DFT results

perovskite SrTiO3 with 1 Ba for Sr in 4 formula units, (001) film clamped to the lattice of SrVO3, space group Cmm2 by LDA (remark: not checked against measurements; for one orientation of the dopants) => strain energy E_strain relative to the zero-stress cell 87.8 meV per formula unit, ½(σ_11 + σ_22) in the film plane (positive when tensile) -9.0 GPa, applied in-plane strain ε_∥ (biaxial, tensile > 0) -2.66 %
bare W(110), C atom (bonded to H, N and C, and to W of the surface; one of 2 alike) of intact adsorbed imidazole, coverage 0.88 per nm² by r2SCAN ΔSCF on r2SCAN+rVV10 geometries (remark: not checked against measurements) => core-level C 1s binding-energy shift (relative to C bonded to H, C and N in gaseous imidazole, 1.37 and 1.37 Å from its heavy neighbours, after adding the adsorbate-free surface's work function) -1.26 eV, initial-state part of the C 1s shift (relative to C bonded to H, C and N in gaseous imidazole, 1.37 and 1.37 Å from its heavy neighbours, after adding the adsorbate-free surface's work function) 2.11 eV, final-state (screening) part of the C 1s shift (relative to C bonded to H, C and N in gaseous imidazole, 1.37 and 1.37 Å from its heavy neighbours, after adding the adsorbate-free surface's work function) -3.37 eV
clean TiN(100), reaction MoO2Cl2 → MoO2Cl* + Cl* at a full inhibitor layer of diethyl sulfide (bound by Et2S → C2H5S* + C2H5*; 2.2 per nm²), less one molecule per cell,, simulation cell cross-section 1.78 nm² by optB88-vdW//r2SCAN+rVV10 (remark: not checked against measurements; from a constrained structure, not a true saddle) => E_TS relative to the separated reactants -2.85 eV, activation energy from the adsorbed state 1.18 eV, transition-state destabilization by the inhibitor (positive if raised), inhibited minus uninhibited surface at their respective best sites 0.63 eV
diamond cubic Si in Fd-3m, Ir on Si's site, charge 0, spin 1/2, about C3v symmetry, nucleus: Si with 4 Si at 2.36 Å, 7.79 Å from the atom with the most spin, mean of 3 alike by PBEsol on HSE06 geometries => local spin population from Voronoi analysis 0.008 electrons
non-crystalline InGaZnO4 formed by cooling at 3 kelvin per picosecond, O atom (bonded to 1 In, 1 Ga and 1 Zn; to 2 In, 1 Ga and 1 Zn without the defect; 3.60 Å from the defect) at an O vacancy holding two H (charge +2; as one H on metal and a hydroxyl; the missing O was bonded to 2 In, 1 Ga and 1 Zn; nearest metals Ga at 1.9 Å, Zn at 2.1 Å, In at 2.3 Å, In at 2.5 Å and Zn at 3.3 Å) by HSE06 on r2SCAN geometries (remark: such values missed their lab check; a learned potential made the glass) => ¹⁷O quadrupole coupling C_Q (eQV_zz/h) 4.39 MHz
gaseous B(CH2)(CH3)2 by ωB97X-D3(BJ) => electric dipole magnitude 0.38 D
layer of adsorbed SiH on the Si-terminated IrSi(011) slab (axes labelled so that b < a < c), cell cross-section 1.57 nm^2 by optB88-vdW//rev-vdW-DF2 (remark: not checked against measurements; at best metastable in rev-vdW-DF2; lies above a mixture of thinner and denser layers in rev-vdW-DF2) => mean formation energy per adsorbate at 11.4 per nm², against SiH4(g) and H2(g) -0.42 eV
gaseous Ni(CO)3(NH3), name: amminetricarbonylnickel by binary-encounter-Bethe (BEB) theory on Hartree-Fock orbitals with an ωB97M-V threshold (remark: not checked against measurements; its ionization threshold is unsure; Hartree-Fock's electronic state may differ from DFT's) => Maxwellian-averaged ionization rate coefficient at an electron temperature of 2 eV 4.8e-16 m³/s, Maxwellian-averaged ionization rate coefficient at an electron temperature of 3 eV 2.7e-15 m³/s, Maxwellian-averaged ionization rate coefficient at an electron temperature of 5 eV 1.5e-14 m³/s, Maxwellian-averaged ionization rate coefficient at an electron temperature of 10 eV 7.7e-14 m³/s
5-layer stack of WSe2 in AbA BcB CaC BcB CaC stacking, stacking listed bottom to top, anions in uppercase by rev-vdW-DF2 with spin-orbit coupling (remark: not checked against measurements) => CBM energy at 0.56 of the distance from Γ to K, referenced to the top-surface vacuum level -4.158 eV, share of the CBM partial charge density in layer 1 from the bottom 18 %, share of the CBM partial charge density in layer 2 from the bottom 29 %, share of the CBM partial charge density in layer 3 from the bottom 24 %, share of the CBM partial charge density in layer 4 from the bottom 22 %, share of the CBM partial charge density in layer 5 from the bottom 7 %
oxygen–niobium neutral-atom pair in isolation, collision treated classically, repulsive wall only, lowest state found, as a function of relative translational energy by scalar-relativistic CCSD(T) (remark: not checked against measurements) => momentum-transfer cross section at 100 eV 2.50 Å², momentum-transfer cross section at 300 eV 1.58 Å², momentum-transfer cross section at 1000 eV 0.793 Å²
amorphous HfO2 and amorphous SiO2 between TiN(001) electrodes with 1.7 more O per nm², added O atom (bonded to 1 Ti at 2.02 Å and 2 Hf at 2.08 to 2.09 Å; 2.0 Å into the amorphous HfO2 from the electrode's outer plane) at interstitial O (2.0 Å into the amorphous HfO2 from the electrode's outer plane) in a stack by r2SCAN ΔSCF (remark: atoms' shifts narrowly missed their lab check; one small model of the interface; includes a wider rearrangement of the stack; atoms move off their sites; the oxide's binding energies are probably too high) => binding energy of the oxygen 1s core level from the Fermi energy, calibrated using one experimental line 530.59 eV
amorphous Si3N4 film surface with NH2 and NH site densities of 4.3 and 4.3 nm⁻², respectively, reaction N-H* + MoO2Cl2 → N-MoO2Cl* + HCl at a full inhibitor layer of butylamine (bound by BuNH2 → C4H11N*; 1.7 per nm²), simulation cell cross-section 1.16 nm² by r2SCAN+rVV10 (remark: an unconfirmed saddle; one patch of a glass that a learned potential made; the slab has a lower form) => transition-state Mo–N distance (reacting atoms) 2.31 angstrom, transition-state N–H distance (reacting atoms) 1.02 angstrom, transition-state Mo–Cl distance (reacting atoms) 2.90 angstrom, transition-state H–Cl distance (reacting atoms) 2.42 angstrom
parallel bilayer of PtS2 on H-MoTe2 in AbA CaB stacking, bottom-up stacking notation, uppercase anions, strained into a commensurate 1×1 cell by rev-vdW-DF2 (remark: not checked against measurements) => energy of the valence band top measured from the vacuum level above -5.378 eV, CBM energy referenced to the top-surface vacuum level -4.818 eV
SiFN(CH3)2 adsorbed on the Si-terminated CoSi2(111) surface by rev-vdW-DF2 => net QTAIM charge on the adsorbate -0.08 e, ΔWF on adsorption, 1.12 nm² per adsorbate -0.84 eV, wavenumber of the stiffest harmonic adsorbate mode 3031 cm^-1
AlEt3 adsorbed on α-cristobalite SiO2(101) with 4.9 Si-CH3 per nm², intact molecule, surface coverage 0.61 nm^-2 by HSE06-D3//r2SCAN+rVV10 (remark: not checked against measurements; counts from the monomer, though the vapour can be largely dimers) => electronic adsorption energy ΔE_ads, exothermic negative -0.68 eV
polar orthorhombic (Pca21) ZrO2 with Al on 6.25% of the cation sites and compensating vacancies on 1.56% of the O sites, (111) film, 0% biaxial strain, Zr30Al2O63 SQS cell, homogeneous polarization switching via Pbcm with O crossing the cation planes by r2SCAN (remark: the same calculation in r2SCAN+rVV10 missed its lab check; real films switch at far lower fields) => intrinsic switching field from the maximum slope of the energy path, forward 16.6 MV/cm, intrinsic switching field from the maximum slope of the energy path, backward 14.1 MV/cm
SiH2I2 adsorbed on Mo/Si-terminated tetragonal MoSi2(110) by rev-vdW-DF2 (remark: this method missed its lab check) => adsorbate binding energy (negative = attractive) -2.84 eV, energy of formation from HI(g), SiH4(g) and H2(g) -4.18 eV
single Ir atom on Se-deficient freestanding monolayer 1T-HfSe2, one Se atom removed from the top surface, at the energy maximum along the penetration reaction coordinate by r2SCAN+rVV10 => sheet deformation energy 1.16 eV
the gas-phase reaction V(vinyl)4 → V(vinyl)3 + vinyl by a collision-limit estimate on PBE0-D3(BJ) (remark: not checked against measurements) => common logarithm of an upper bound on the high-pressure-limit rate constant in s⁻¹ at 200 °C -4.0, common logarithm of an upper bound on the high-pressure-limit rate constant in s⁻¹ at 300 °C 0.0, common logarithm of an upper bound on the high-pressure-limit rate constant in s⁻¹ at 400 °C 2.8
Σ35 (513)[11-2] symmetric tilt grain boundary in fcc Ag by PBEsol + Landauer transport (remark: the same calculation in r2SCAN missed its lab check) => area-specific resistance 0.102 fΩ m², mean electron reflection probability 8.27 %, specific Landauer conductance (per unit area) 0.8141 ×10¹⁵ S/m²
unsupported 16-cation-layer (011) slab cleaved from ferroelectric o-ZrO2 (Pca21), polar axis [001], no adsorbates, faces labeled by the initial (as-cut) polarization direction by r2SCAN+rVV10 (remark: not checked against measurements; the film left that phase as it relaxed, and what it became depends on the search) => d_13,14 (cation layers numbered from the P+ surface) 1.310 angstrom, d_14,15 (cation layers numbered from the P+ surface) 2.493 angstrom, d_15,16 (cation layers numbered from the P+ surface) 1.140 angstrom
the reaction ScCp2Cl(g) + 2 [AlCl3]2(g) + 7 H2(g) → Al3Sc(s) + AlCl(g) + 2 CpH(g) + 12 HCl(g) by rev-vdW-DF2 (remark: this method missed its lab check, putting depositions too far uphill) => electronic reaction energy ΔE_r 17.36 eV, free energy change of the reaction at 200 °C, 1 bar of each gas 13.62 eV, free energy change of the reaction at 300 °C, 1 bar of each gas 12.84 eV, free energy change of the reaction at 400 °C, 1 bar of each gas 12.08 eV
fcc Pt, diffusion of platinum-site tungsten via platinum vacancies, path: the lowest for long-range travel by RPBE (remark: the same calculation in PBEsol missed its lab check) => pressure derivative of the migration barrier, dE_m/dP 4.2 Å3, biaxial strain sensitivity of the activation energy for migration, (111) plane, tension positive, signed minimum over orientations -77 meV/%, maximum ∂E_m/∂ε_biax over orientations, (111) plane, tensile strain positive -13 meV/%, (∂E_m/∂ε)_min over orientations, uniaxial stress along [100], tension positive -103 meV/%, largest (most positive) strain coefficient of the migration energy among orientations, under uniaxial tension along [100] 36 meV/%
tetragonal CuAl2 in I4/mcm, niobium-on-aluminum substitution by RPBE (remark: not checked against measurements) => formation energy relative to the most stable Nb site in the extreme Cu-rich limit, where a native defect has zero formation energy 0.00 eV, formation energy relative to the most stable Nb site in the extreme Al-rich limit, where a native defect has zero formation energy 0.00 eV, ΔE_f relative to the most stable Nb site (midpoint chemical potentials) 0.00 eV
rutile TiO2 with 2 Al for Ti and 1 O vacancy in 8 formula units, lowest arrangement found, (110) film strained 50% of the way to the lattice of RuO2, space group Cm, the ideal rutile cell's axes a ≤ b by PBEsol (remark: not checked against measurements) => lattice parameter a 4.509 angstrom, b-axis length 4.509 angstrom, c-axis length 3.021 angstrom, V_f.u. 30.70 Å3, largest deviation of α, β or γ from 90° 1.9 °
electron-induced heterolytic cleavage SnH(OH)3 → Sn(OH)3⁺ + H⁻ in the gas phase by B2GP-PLYP-D3(BJ)//ωB97X-D3(BJ) (remark: not checked against measurements) => thermochemical threshold E_th(0 K) 10.50 eV
non-crystalline In–Ga–Zn oxide with [In]:[Ga]:[Zn] = 1:1:2, H atom (of a hydroxyl; nearest O at 0.966 and 2.81 Å; its O has Zn at 2.05 Å (which has 5 O), Zn at 2.06 Å (4 O), In at 2.37 Å (5 O)) at interstitial H (charge +1; as a hydroxyl; nearest metals Zn at 2.5 Å, Zn at 2.6 Å, In at 2.8 Å, Zn at 2.8 Å and Zn at 2.9 Å) by r2SCAN (remark: such values missed their lab check, which had only other elements; a learned potential made the glass) => electric quadrupole coupling constant C_Q of the ²H nucleus 0.307 MHz, electric field gradient asymmetry parameter 0.01
scission of the Si-N bond of SiF3-NHSi(OH)3 (a Si3N4 model cluster) by OH⁻ in aqueous solution, with 3 extra explicit water molecules and 1 M etchant, via an associative route by PBE0-D3(BJ)/SMD//B3LYP-D4 (remark: this method missed its lab check) => complexation free energy at 25 °C (reactant complex minus separated reactants) -24.8 kJ/mol, activation free energy ΔG‡ from the isolated reactants to TS1 at 25 °C (H transfer with formation of the Si-O bond) -5.2 kJ/mol, ΔG of the first intermediate (adduct) vs. separated reactants at 25 °C -76.1 kJ/mol, ΔG(separated reactants → transition state 2) for forming the Si–O bond at 25 °C -16.8 kJ/mol, ΔG(separated reactants → adduct Int2) at 25 °C -18.3 kJ/mol, G(TS3, 2 H transfers) − ΣG(isolated reactants) at 25 °C -14.9 kJ/mol
gaseous Ti(OH)4, name: tetrahydroxotitanium by ωB97M-V without VV10//ωB97X-D3(BJ) => permanent dipole moment (PDM) 0.01 D
clean MgO(100), N atom (bonded to 2 C and Hf) of intact adsorbed Hf(NMe2)4, θ = 0.71 nm⁻² by HSE06 ΔSCF on r2SCAN+rVV10 geometries (remark: not checked against measurements) => N 1s binding energy shift relative to N bonded to 2 C and one Hf in gas-phase TDMAH -1.09 eV
rutile TiO2 with 1 Be for Ti and 1 interstitial Be in 16 formula units, lowest arrangement found, stress-free, space group C2/m by r2SCAN+rVV10 (remark: not checked against measurements; the rutile cell is partly reconstructed; the rutile cell can't hold a distortion that may lower it) => ECoN(Be) 3.8, maximum atomic displacement of O relative to its ideal position 0.27 angstrom
formation of Co(acac)* and O* from CoO(acac)* on the Co(0001) facet, acac: acetylacetonate by optB88-vdW//rev-vdW-DF2 (remark: this method puts whole depositions too far uphill) => energy change of the surface reaction, each species adsorbed on its own 0.19 eV